formula & space group & case & functional & remark & result \\
\hline
organosilicate glass (SiCOH) with one methyl group to each Si (modelled as Si22C22O33H66) & - & reaction Si-O + HBr → Si-Br + H-O of one molecule with one Si-O bond, mean over 3 typical bonds & PBE0-D3(BJ) on r²SCAN+rVV10 geometries & barely checked against measurements; the glass is a bond-switching model; probably about 0.2 eV too low, to judge by coupled cluster on molecules & reaction barrier measured from the free molecule and the empty glass 1.19 eV; activation energy E_a from the lowest-energy pre-reaction state at the bond 1.36 eV \\
amorphous InGaZnO4 & - & Ga atom (bonded to 4 O; 2.80 Å from the defect) at an O vacancy (charge +2; the missing O was bonded to 1 In, 2 Ga and 1 Zn; nearest metals Ga at 2.3 Å, In at 2.4 Å, Ga at 2.5 Å, Ga at 2.8 Å and Zn at 2.9 Å) & r2SCAN & not checked against measurements; a learned potential made the glass; without the cell's charged background, about 0.2 eV higher per unit of positive charge; with the core hole its sign may differ & initial-state Ga 1s core-level binding energy shift relative to the Ga average in the defect-free film 0.14 eV; Ga 1s binding energy shift in the initial-state approximation, relative to the same atom without the defect 0.19 eV \\
CN/IrSi(011), Si-terminated (axes b < a < c) & - & 1.57 nm² cell & rev-vdW-DF2 & the surface itself rearranges; at best metastable in rev-vdW-DF2 & work function of the adsorbate-covered surface at 12.7 per nm² 9.32 eV; mean Bader partial charge summed over each adsorbate, at 12.7 adsorbates per square nanometer -0.60 e \\
gaseous Mo(NtBu)2Me & - & name: bis(tert-butylimido)(methyl)molybdenum & r²SCAN-D4//ωB97X-D3(BJ) & not checked against measurements; a ground state's spin is unsure & adiabatic electron affinity (AEA) 0.96 eV; anion VDE 1.07 eV \\
OsAl & Pm-3m & Os-Al divacancy & PBEsol & the same calculation in r2SCAN missed its lab check on diffusion in compounds; its lowest form is 2 × Os vacancy plus Os on Al's site & effective E_f of the defect in stoichiometric material at 300 °C 3.28 eV \\
dried amorphous SiO2 substrate with exposed, strained silicon sites and 1.4 × 10¹⁴ free OH groups per cm² & - & C atom (bonded to 3 H and Si; one of 3 alike) of intact adsorbed SiMe3(OMe), coverage 0.69 per nm² & r²SCAN+rVV10 & one small patch, and a learned potential made the glass; the surface is metastable, as it has a lower form & C-H bond distance 1.09 Å; C-Si bond distance 1.85 Å; height above the topmost non-hydrogen atom of the adsorbate-free surface 1.2 Å \\
rupture of the Si–N linkage upon HF2⁻ attack on Si(NH2)(OH)2–NH2 (a molecular model of silicon nitride) in aqueous media & - & 3 further explicit waters, etchant at 1 mol/L, associative path & DLPNO-CCSD(T)/CBS//B3LYP-D4 plus ωB97M-V/SMD solvation & this method missed its lab check; the change with temperature is unreliable; ωB97M-V's Si-N barriers are far below those from measured etch rates & log10 of the pseudo-first-order Eyring rate constant per bond in s⁻¹ at 80 °C and 1 mol/L etchant 4.6 \\
clean Co(0001) & - & reaction [C4H7O]* + HfCl4 → Cl* + [C4H7O]HfCl3* at a full inhibitor layer of butanal (bound by butanal → C4H7O* + ½ H2; 6.1 per nm²), less one molecule per cell,, 1.47 nm² cell & rev-vdW-DF2//r²SCAN+rVV10 & not checked against measurements; the reference layer relaxed to a lower form & reaction energy from the separated reactants to the adsorbed products -0.84 eV \\
Al3Sc & #221 & suspended (111)-oriented film, 1.89 nm in thickness,, 8 atomic layers, with 3.5 H atoms/nm² adsorbed in an ordered layer on the top face & RPBE on rescaled r²SCAN geometries & - & N(E_F) per atom of the conductor 0.336 states/(eV atom) \\
indium-doped tetragonal ZrO2 (space group P42/nmc) with In on 6.25% of its cation sites and compensating vacancies on 1.56% of its O sites & - & clamped to the polar phase's (001) plane at -2% biaxial strain, in its own lowest orientation, one quasi-random Zr30In2O63 cell & r²SCAN+rVV10 & not checked against measurements & pseudocubic lattice parameter, shortest axis 4.968 Å; second-longest pseudocubic lattice parameter 5.126 Å; longest edge of the pseudocubic cell 5.164 Å \\
substrate-free HfO2 film 3 cation layers thick, cut parallel to the (101) plane of the tetragonal P42/nmc crystal & - & indexed on a 3.6 × 3.6 × 5.2 Å cell, with 4 H2O taken up on each face per 45 Å² cell & r²SCAN+rVV10 & this method missed its lab check; it may have no barrier to the lower form; only metastable & surface energy (mean of both faces, relative to the crystal and free H2O at 0 K) -0.29 J/m2; total-energy change on adsorption per H2O added to the pristine slab (negative if stabilizing) -1.281 eV \\
diamond cubic Si & - & H–C complex (H_i–C_i), in its lowest form at each charge & DD-r²SCAN & - & defect relaxation volume in charge state -1 at E_F = E_VBM 6.3 Å³; relaxation volume for q = -1, E_F at the CBM 9.0 Å³; lowest (most negative or least positive) strain derivative of the formation energy among defect orientations, (001) biaxial tension, charge state -1, Fermi level at the valence band maximum -144 meV/%; largest (most positive) strain derivative of the formation energy among defect orientations, (001) biaxial tension, charge state -1, Fermi level at the valence band maximum 131 meV/%; minimum ∂E_form/∂ε over orientations, uniaxial tension along [110] with lateral relaxation, charge state -1, Fermi level at E_v -77 meV/%; formation energy change per unit tensile strain under [110] uniaxial stress, highest value over orientations, q = -1, E_F at the valence band maximum 107 meV/% \\
pristine (100) surface of TiN & - & reaction C6H6 → C6H5* + H* (by C-H scission, on the surface's metal atoms), 1.16 nm² cell, gas at 10 Pa & transition-state theory on optB88-vdW//r²SCAN+rVV10 & r2SCAN+rVV10 missed its lab check on sticking probabilities; its electronic state is in doubt & Arrhenius parameter E_a for the rate constant from the adsorbed state at 250 °C 1.76 eV; log10 of the surface reaction rate constant relative to the adsorbed state, k in s⁻¹, T = 250 °C -3.9; log10 of the back-reaction rate constant in s⁻¹ at 250 °C 6.4; log10 of the reaction probability per surface collision at 250 °C -12.7 \\
In-Ga-Zn oxide (amorphous, 2:1:1 metal atomic ratio) & - & In atom (with a share of the trapped electrons; neighbours O at 2.09, 2.20, 2.21 and 2.30 Å; nearest metal In at 2.90 Å; 2.8 Å from the defect) at an O vacancy holding one H (charge -1; as H on metal; the missing O was bonded to 3 In and 1 Zn; nearest metals Zn at 1.9 Å, In at 2.2 Å, In at 2.2 Å, In at 2.8 Å and Zn at 3.5 Å) & HSE06 on r²SCAN geometries & such values missed their lab check, which had only other elements; a learned potential made the glass; it may ionize in a larger cell; metals trap two of the electrons, and in HSE06 such forms are almost never as stable as charge +1 & ¹¹⁵In NQCC (C_Q) 393 MHz; electric-field-gradient (EFG) asymmetry η 0.16 \\
1T-NiTe2 & P-3m1 & r2SCAN structure & PBEsol + Boltzmann transport with a constant mean free path & the same calculation in r2SCAN missed its lab check; without dispersion, so weakly bound layers or chains may lie too far apart; a component's sign depends on the scattering that is assumed & ordinary R_H (B ∥ a, B → 0, 295 K) -1.72 ×10⁻¹⁰ m³/C; low-field ordinary R_H (295 K, H ∥ c) -1.00 ×10⁻¹⁰ m³/C; ordinary Hall effect (OHE) coefficient averaged over orientations at 295 K (weak field, negative for electrons) -1.48 ×10⁻¹⁰ m³/C \\
the gas-phase ligand exchange SiH2Cl2 + SiH2I2 → SiHCl2I + SiH3I & - & - & transition-state theory with Eckart tunneling on r²SCAN-D4//ωB97X-D3(BJ) & not checked against measurements & log₁₀[k_∞(100 °C)/(cm³ molec⁻¹ s⁻¹)] -37.3; log₁₀[k_∞(200 °C)/(cm³ molec⁻¹ s⁻¹)] -32.5; log₁₀[k_∞(300 °C)/(cm³ molec⁻¹ s⁻¹)] -29.3; log₁₀[k_∞(400 °C)/(cm³ molec⁻¹ s⁻¹)] -27.1 \\
gaseous AlCl3(PMe3) & - & name: trichloro(trimethylphosphine)aluminium & binary-encounter-Bethe (BEB) theory on Hartree-Fock orbitals with an ωB97M-V threshold & not checked against measurements & total electron-impact ionization cross section at 12 eV 0.363 Å²; total electron-impact ionization cross section at 15 eV 2.75 Å²; total electron-impact ionization cross section at 20 eV 8.18 Å²; total electron-impact ionization cross section at 30 eV 15.9 Å²; total electron-impact ionization cross section at 50 eV 22.1 Å²; total electron-impact ionization cross section at 70 eV 23.2 Å² \\
amorphous In-Zn-O with In:Zn = 5:1 & - & O atom (bonded to 4 In; to 3 In without the defect; 2.56 Å from the defect) at an O vacancy holding two H (charge 0; as two H on metals; the missing O was bonded to 3 In; nearest metals In at 2.0 Å, In at 2.1 Å, In at 2.3 Å, In at 2.8 Å and In at 3.3 Å) & LAK on r²SCAN geometries & such values missed their lab check; a learned potential made the glass & electric quadrupole coupling constant C_Q of the O-17 nucleus 2.60 MHz \\
the gas-phase dissociation SiH(NCO)⁻ → Si(NCO) + H⁻ & - & - & ωB97M-V//ωB97X-D3(BJ) & not checked against measurements & energy change on dissociation at 0 K 3.47 eV \\
gas-phase dissociative ionization e⁻ + Nb(OEt) → Nb + OEt⁺ (rearranged) + 2 e⁻ & - & - & CCSD(T)//ωB97X-D3(BJ) & not checked against measurements & minimum energy thermochemically required for the reaction at 0 K 10.64 eV \\
HfCp2Cl2 adsorbed on Si0.5Ge0.5(100)-(2×1), with one H on each dimer atom & - & coverage 0.82 per nm², intact & r²SCAN+rVV10 & one random arrangement of the alloy & net Bader charge of the adsorbate -0.02 e; shift in the local vacuum level above the surface upon adsorption -0.32 eV \\
one adsorbed Ir atom on an Cu(111) substrate & - & - & RPBE & the same calculation in r2SCAN+rVV10 missed its lab check on metal adatoms & E_ad, free-atom reference (negative for exothermic adsorption) -3.591 eV \\
In-Ga-Zn oxide (amorphous, 4:2:3 metal atomic ratio) & - & O atom (neighbours Ga at 1.86 Å (which has 4 O), Ga at 1.90 Å (4 O), In at 2.18 Å (5 O); 2.46 Å from the defect) at an O vacancy (charge 0; the missing O was bonded to 3 In; nearest metals In at 1.6 Å, In at 2.0 Å, In at 2.2 Å, Ga at 3.0 Å and Zn at 3.2 Å) & LAK ΔSCF on r²SCAN geometries & not checked against measurements; a learned potential made the glass & XPS chemical shift ΔE_b of the O 1s level relative to its mean in the defect-free film 0.36 eV \\
surface reaction CH3N* → CH3* + N* on the Ni-terminated δ-Ni2Si(100) surface (axes b < a < c) & - & - & r²SCAN+rVV10//rev-vdW-DF2 & not checked against measurements & reaction energy with each species adsorbed separately 0.19 eV \\